Simulation summary

- Sb1 Sc2 Se1 (#55): r²SCAN net magnetic moment μ 0.00 μB per atom
- Ge4 Hf1 O12 Pb1 (#12): r2SCAN+rVV10 net magnetic moment μ 0.00 μB per atom
- Ta2CoNiGe2 (Pmn21): r²SCAN net magnetic moment μ 0.17 μB per atom
- Mg2ZnO3 (P4/mmm): r²SCAN net magnetic moment μ 0.00 μB per atom
- B14 Cd6 O42 Tc1 Zr7 (#148): r²SCAN (remark: the magnetic order is undecided) net magnetic moment μ 0.07 μB per atom
- Cr1 Ga1 Mn2 S4 (#164): r²SCAN net magnetic moment μ 0.00 μB per atom
- KB21H18 (P63/m): r²SCAN net magnetic moment μ 0.00 μB per atom
- In6 Ir1 O12 (#148): r²SCAN net magnetic moment μ 0.00 μB per atom
- Cr1 Cu3 S4 (#215): r²SCAN net magnetic moment μ 0.12 μB per atom
- Ni2 O7 V2 (#12): r2SCAN+rVV10 net magnetic moment μ 0.00 μB per atom
- Cs2Na2SnSi11As10P2 (Pm): r²SCAN net magnetic moment μ 0.00 μB per atom
- Ba1 Ca10 Cu6 Hf16 Se1 Te12 Y2 (#123): r²SCAN (remark: the magnetic order is undecided) net magnetic moment μ 0.05 μB per atom